Computed values

orthorhombic ordered Sn0.2Ge0.8 (Imma, No. 74) was studied in DFT (r2SCAN), where its longest distance from Sn to its first shell of neighbours equals 2.615 Å.